Relaxed structures from a DFT study of a single Al adatom at an A step (with a square microfacet), with Ti in every second site of its edge, of Al(111)

They can include metastable forms and reference structures, such as a clean host or a free molecule. Learned potentials proposed many of the starting structures, and made any amorphous part.

A clean slab (Al78Ti2, net moment 2.3 μB), relaxed in r2SCAN+rVV10 with the first 40 atoms held:
80
Lattice="11.284 0 0 0 11.6313 0 0 0 24.7" pbc="T T F"
Al 0 1.368 2
Al 2.821 1.368 2
Al 5.642 1.368 2
Al 8.463 1.368 2
Al 1.411 10.605 2.484
Al 4.232 10.605 2.484
Al 7.053 10.605 2.484
Al 9.874 10.605 2.484
Al 0 8.21 2.968
Al 2.821 8.21 2.968
Al 5.642 8.21 2.968
Al 8.463 8.21 2.968
Al 1.411 5.816 3.451
Al 4.232 5.816 3.451
Al 7.053 5.816 3.451
Al 9.874 5.816 3.451
Al 0 3.421 3.935
Al 2.821 3.421 3.935
Al 5.642 3.421 3.935
Al 8.463 3.421 3.935
Al 1.411 1.026 4.419
Al 4.232 1.026 4.419
Al 7.053 1.026 4.419
Al 9.874 1.026 4.419
Al 0 10.263 4.903
Al 2.821 10.263 4.903
Al 5.642 10.263 4.903
Al 8.463 10.263 4.903
Al 1.411 7.868 5.387
Al 4.232 7.868 5.387
Al 7.053 7.868 5.387
Al 9.874 7.868 5.387
Al 0 5.473 5.87
Al 2.821 5.473 5.87
Al 5.642 5.473 5.87
Al 8.463 5.473 5.87
Al 1.411 3.079 6.354
Al 4.232 3.079 6.354
Al 7.053 3.079 6.354
Al 9.874 3.079 6.354
Al 0.018 0.664 6.868
Al 2.804 0.664 6.868
Al 5.66 0.664 6.868
Al 8.446 0.664 6.868
Al 1.411 9.924 7.314
Al 4.232 9.916 7.327
Al 7.053 9.924 7.314
Al 9.874 9.916 7.327
Al 2.824 7.524 7.786
Al 5.639 7.524 7.786
Al 8.466 7.524 7.786
Al 11.281 7.524 7.786
Al 1.411 5.12 8.262
Al 4.232 5.115 8.273
Al 7.053 5.12 8.262
Al 9.874 5.115 8.273
Al 0.009 2.719 8.763
Al 2.812 2.719 8.763
Al 5.652 2.719 8.763
Al 8.454 2.719 8.763
Al 4.232 0.28 9.331
Al 9.874 0.28 9.331
Al 1.411 0.37 9.553
Al 7.053 0.37 9.553
Al 0.012 9.56 9.764
Al 2.81 9.56 9.764
Al 5.654 9.56 9.764
Al 8.452 9.56 9.764
Al 1.411 7.16 10.213
Al 4.232 7.218 10.192
Al 7.053 7.16 10.213
Al 9.874 7.218 10.192
Al 2.858 4.832 10.695
Al 5.606 4.832 10.695
Al 8.5 4.832 10.695
Al 11.248 4.832 10.695
Ti 4.232 2.459 11.035
Ti 9.874 2.459 11.035
Al 1.411 2.568 11.242
Al 7.053 2.568 11.242

A clean slab (Al78Ti2), relaxed in PBEsol with the first 40 atoms held:
80
Lattice="11.3542 0 0 0 11.7036 0 0 0 24.8536" pbc="T T F"
Al 0 1.377 2.012
Al 2.839 1.377 2.012
Al 5.677 1.377 2.012
Al 8.516 1.377 2.012
Al 1.42 10.671 2.499
Al 4.258 10.671 2.499
Al 7.097 10.671 2.499
Al 9.935 10.671 2.499
Al 0 8.261 2.986
Al 2.839 8.261 2.986
Al 5.677 8.261 2.986
Al 8.516 8.261 2.986
Al 1.42 5.852 3.473
Al 4.258 5.852 3.473
Al 7.097 5.852 3.473
Al 9.935 5.852 3.473
Al 0 3.442 3.96
Al 2.839 3.442 3.96
Al 5.677 3.442 3.96
Al 8.516 3.442 3.96
Al 1.42 1.033 4.447
Al 4.258 1.033 4.447
Al 7.097 1.033 4.447
Al 9.935 1.033 4.447
Al 0 10.327 4.933
Al 2.839 10.327 4.933
Al 5.677 10.327 4.933
Al 8.516 10.327 4.933
Al 1.42 7.917 5.42
Al 4.258 7.917 5.42
Al 7.097 7.917 5.42
Al 9.935 7.917 5.42
Al 0 5.508 5.907
Al 2.839 5.508 5.907
Al 5.677 5.508 5.907
Al 8.516 5.508 5.907
Al 1.42 3.098 6.394
Al 4.258 3.098 6.394
Al 7.097 3.098 6.394
Al 9.935 3.098 6.394
Al 0.014 0.658 6.904
Al 2.825 0.658 6.904
Al 5.691 0.658 6.904
Al 8.502 0.658 6.904
Al 1.42 9.979 7.351
Al 4.258 9.976 7.37
Al 7.097 9.979 7.351
Al 9.935 9.976 7.37
Al 2.843 7.564 7.826
Al 5.673 7.564 7.826
Al 8.52 7.564 7.826
Al 11.35 7.564 7.826
Al 1.42 5.147 8.303
Al 4.258 5.136 8.321
Al 7.097 5.147 8.303
Al 9.935 5.136 8.321
Al 0.007 2.718 8.793
Al 2.832 2.718 8.793
Al 5.684 2.718 8.793
Al 8.51 2.718 8.793
Al 4.258 0.28 9.412
Al 9.935 0.28 9.412
Al 1.42 0.346 9.583
Al 7.097 0.346 9.583
Al 0.011 9.607 9.809
Al 2.828 9.607 9.809
Al 5.688 9.607 9.809
Al 8.505 9.607 9.809
Al 4.258 7.248 10.24
Al 9.935 7.248 10.24
Al 1.42 7.189 10.264
Al 7.097 7.189 10.264
Al 2.876 4.846 10.749
Al 5.64 4.846 10.749
Al 8.553 4.846 10.749
Al 11.317 4.846 10.749
Ti 4.258 2.502 11.035
Ti 9.935 2.502 11.035
Al 1.42 2.57 11.259
Al 7.097 2.57 11.259

A clean slab (Al78Ti2, net moment 1 μB), relaxed in RPBE with the first 40 atoms held:
80
Lattice="11.4993 0 0 0 11.8532 0 0 0 25.1713" pbc="T T F"
Al 0 1.395 2.038
Al 2.875 1.395 2.038
Al 5.75 1.395 2.038
Al 8.625 1.395 2.038
Al 1.438 10.807 2.531
Al 4.312 10.807 2.531
Al 7.187 10.807 2.531
Al 10.062 10.807 2.531
Al 0 8.367 3.024
Al 2.875 8.367 3.024
Al 5.75 8.367 3.024
Al 8.625 8.367 3.024
Al 1.438 5.927 3.517
Al 4.312 5.927 3.517
Al 7.187 5.927 3.517
Al 10.062 5.927 3.517
Al 0 3.486 4.01
Al 2.875 3.486 4.01
Al 5.75 3.486 4.01
Al 8.625 3.486 4.01
Al 1.438 1.046 4.503
Al 4.312 1.046 4.503
Al 7.187 1.046 4.503
Al 10.062 1.046 4.503
Al 0 10.459 4.996
Al 2.875 10.459 4.996
Al 5.75 10.459 4.996
Al 8.625 10.459 4.996
Al 1.438 8.018 5.489
Al 4.312 8.018 5.489
Al 7.187 8.018 5.489
Al 10.062 8.018 5.489
Al 0 5.578 5.982
Al 2.875 5.578 5.982
Al 5.75 5.578 5.982
Al 8.625 5.578 5.982
Al 1.438 3.138 6.475
Al 4.312 3.138 6.475
Al 7.187 3.138 6.475
Al 10.062 3.138 6.475
Al 0.014 0.666 6.992
Al 2.861 0.666 6.992
Al 5.764 0.666 6.992
Al 8.611 0.666 6.992
Al 1.438 10.107 7.439
Al 7.187 10.107 7.439
Al 4.312 10.102 7.458
Al 10.062 10.102 7.458
Al 2.88 7.654 7.916
Al 5.745 7.654 7.916
Al 8.63 7.654 7.916
Al 11.495 7.654 7.916
Al 1.438 5.202 8.406
Al 4.312 5.193 8.423
Al 7.187 5.202 8.406
Al 10.062 5.193 8.423
Al 0.008 2.744 8.911
Al 2.867 2.744 8.911
Al 5.758 2.744 8.911
Al 8.617 2.744 8.911
Al 4.312 0.273 9.536
Al 10.062 0.273 9.536
Al 1.438 0.345 9.703
Al 7.187 0.345 9.703
Al 0.012 9.722 9.921
Al 2.864 9.722 9.921
Al 5.761 9.722 9.921
Al 8.613 9.722 9.921
Al 1.438 7.273 10.381
Al 4.312 7.334 10.359
Al 7.187 7.273 10.381
Al 10.062 7.334 10.359
Al 2.911 4.907 10.88
Al 5.714 4.907 10.88
Al 8.661 4.907 10.88
Al 11.463 4.907 10.88
Ti 4.312 2.529 11.192
Ti 10.062 2.529 11.192
Al 1.438 2.596 11.423
Al 7.187 2.596 11.423
